Computed values

r2SCAN meta-GGA run on Sc4As3Se in Cmmm finished: interband ε2 (0.5 eV) = 2.1, interband ε2 (0.75 eV) = 1.0, interband ε2 (1 eV) = 2.9, interband ε2 (1.25 eV) = 5.9, interband ε2 (1.5 eV) = 7.5, interband ε2 (2 eV) = 8.7
r2SCAN meta-GGA run on Zr4InC2S in P-6m2 finished: field gradient Vzz (In) = -26.8 ×10²¹ V/m², field gradient's asymmetry (In) = 0.00, quadrupole coupling size (In) = 501 MHz, highest NQR line (In) = 83.4 MHz, field gradient Vzz (C) = 0.28 ×10²¹ V/m², field gradient's asymmetry (C) = 0.00
r2SCAN meta-GGA run on Gd3Si2S8Br in C2/c, 155Gd Mössbauer spectrum finished: mean isomer shift against a source in SmPd3 = 0.63 mm/s
r2SCAN+U run on Na3FeO3 in Cc finished: electron effective mass = 0.58 electron masses